Simulation summary

DFT-LDA run on Hf0.5Zr0.5O2:Ba (Pca2₁, 6.25% cation-site substitution, 3.12% of O sites vacant for charge balance), (111) film, biaxial strain ε = +2%, one quasi-random cation arrangement in a Hf15Zr15Ba2O62 cell (remark: not checked against measurements; the polar phase is strongly distorted) finished: average clamped static dielectric constant = 29.0, through-thickness static dielectric constant at fixed strain = 26.2, tr(ε∞)/3 = 5.25, static dielectric constant along the long a axis at fixed strain = 24.1, clamped static relative permittivity along b = 28.0, clamped static relative permittivity along the polar axis c = 35.0
rev-vdW-DF2 run on bare Co(0001), ordered monolayer of the phosphonic acid C2H7O3P (R-PO(OH)2 → RPO3H* + ½ H2, R = ethyl), 3.81 molecules per nm², 1 per cell (remark: this kind of calculation missed its lab check) finished: film thickness from the topmost atom of the uncoated substrate to the topmost atom of the monolayer, ignoring hydrogen = 4.6 Å
HSE06 on r2SCAN geometries run on amorphous In2O3, In atom (bonded to 5 O at 2.08 to 2.17 Å), defect-free, quenched sample 2 (remark: such values missed their lab check, which had only other elements; a learned potential made the glass) finished: quadrupole coupling constant C_Q of ¹¹⁵In = 214 MHz
transition-state theory with Eckart tunneling on PW6B95-D3(BJ)//ωB97X-D3(BJ) run on metathesis reaction MoF6 + Al(CH3)3 → Mo(CH3)F5 + Al(CH3)2F in the gas phase (remark: not checked against measurements) finished: log10 of the bimolecular rate constant in cm³/(molecule·s) at 100 °C (high-pressure limit) = -14.3, log10 of the bimolecular rate constant in cm³/(molecule·s) at 200 °C (high-pressure limit) = -14.3, log10 of the bimolecular rate constant in cm³/(molecule·s) at 300 °C (high-pressure limit) = -14.2, log10 of the bimolecular rate constant in cm³/(molecule·s) at 400 °C (high-pressure limit) = -14.2
HSE06 hybrid DFT run on oxygen vacancy near the SiO2/Si(110) interface, 0.6 Å deep in the a-SiO2 layer measured from interface 2, bonded to 2 Si (remark: one site in one model; one charge is only metastable; not converged with the cell's size; this method missed its lab check) finished: charge transition level above the Si VBM for +2 → +1, at the fixed geometry of the initial charge state = 0.22 eV, reorganisation energy released in charge state +1 after vertical charge transition from +2 = 0.26 eV, ΔQ (+2/+1) = 2.4 amu^½ Å
HISS run on diamond-cubic Ge [Fd-3m], Ag on Ge's site, net spin 0 μB at charge +1 and 1 μB at charge 0 (remark: the spin is unsure) finished: ΔQ (+1/0) = 3.78 amu^½ Å, largest shift in atomic position between the relaxed +1 and 0 charge states = 0.14 Å
RPBE run on a Si dangling bond (backed by two N and one O) near the interface of Si2N2O on Si(001), 3.4 Å into the amorphous Si2N2O from interface 2, total charge 0, reaction: Si-H + HF → Si-F + H2 (remark: one path at one site in one model; the reactants have a lower arrangement; not checked against measurements) finished: forward barrier height = 1.39 eV, ΔE_rxn = -0.63 eV
r2SCAN+rVV10 run on V_O near the a-Al2O3/bixbyite-In2O3(001) interface, 7.3 Å into the bixbyite In2O3 from interface 1, total charge 0, reaction: the O vacancy + H2 → 2 H on its cations (remark: one path at one site in one model; an end point may not be fully relaxed; may include a change elsewhere in the stack; not checked against measurements) finished: saddle-point energy relative to the neutral site and H2 at infinite separation = 1.68 eV, EFS relative to neutral site + H2(g) = 0.34 eV
B3LYP-D4/C-PCM run on the intermediate in the aqueous oxidation of the Si-H bond of Si(OSiH3)2(SiH3)-H (a cluster model of silicon's native oxide) by peracetic acid, 3 further explicit waters, etchant at 1 mol/L, multistep oxidation; at this point: adduct finished: Si–H distance to the leaving group = 1.487 Å
r2SCAN+rVV10 run on α-cristobalite SiO2(101) with 4.9 single silanols per nm², N atom (in Cl3H2MoN; bonded to 2 H and Mo) of the adsorbed product of the step O-MoCl4* + NH3 → O-MoCl3(NH2)* + HCl (earlier: MoCl5 binds at O-H and loses Cl as HCl), coverage 0.61 per nm² (remark: the product may have lower forms) finished: smallest bond length d(N–H) = 1.01 Å, N-H bond length (max) = 1.02 Å, internuclear distance of the nitrogen-molybdenum bond = 1.92 Å, vertical distance above the highest heavy atom of the adsorbate-free surface = 1.3 Å
rev-vdW-DF2 run on Rh–CH2CHCCH2 bond cleavage in adsorbed Rh(CH2CHCCH2), giving Rh* + CH2CHCCH2*, on Rh(211) finished: dTS(Rh-C), breaking bond = 2.63 Å, rigid-slab imaginary frequency at the first-order saddle point, given as a positive number = 82 cm⁻¹, total net Bader charge of the adsorbed species in the TS geometry = -0.34 e, zero-point energy correction to the forward activation energy = -0.04 eV
HSE06 ΔSCF on r2SCAN+rVV10 geometries run on GaN(0001), with H on three in four of the top Ga atoms (remark: its lab check passed, but had no case like this; the slab has an unscreened polarization field) finished: N 1s core ionization energy at an interior site around 4 Å deep (from the vacuum level, calibrated to one experimental peak) = 402.93 eV
optB88-vdW//r2SCAN+rVV10 run on native oxide of molybdenum, modeled as amorphous MoO3 with 4.1 OH per nm², reaction Mo(cht)(CO)3 → Mo(cht)(CO)2* + CO (Mo(cht)(CO)3 = tricarbonyl(cycloheptatriene)molybdenum), cell footprint 1.46 nm² (remark: not checked against measurements; one patch of a glass that a learned potential made) finished: net reaction energy with reactants and products at infinite separation = -0.19 eV
r2SCAN+rVV10 run on 5.7 HF/nm² adsorbed on hydroxylated monoclinic HfO2(001) with an initial bridging-OH coverage of 7.6 nm⁻², simulation cell with a 1.05 nm² cross-section parallel to the surface (remark: a rebuilt layer, which a real surface needn't reach) finished: Bader charge state (average net charge) of newly added F attached to 1 Hf = -0.78 e, mean F-Hf bond length for added F bonded to 1 Hf = 2.045 Å
rev-vdW-DF2 run on adsorbed CH3CH2CH2CH2 on Ru(10-11) finished: net Bader charge of the adsorbate = -0.24 e, work function change upon adsorption at one adsorbate per 0.93 nm² = -0.93 eV, top harmonic vibrational frequency of the adsorbed species = 3016 cm⁻¹
DFT (PBEsol) run on rock-salt AlN co-doped with 8.33 at.% Zn and 8.33 at.% Si (cation basis), fully relaxed, single Al40Zn4Si4N48 SQS (remark: the same calculation in r2SCAN+rVV10 missed its lab check) finished: energy above the wurtzite phase = 286.3 meV per formula unit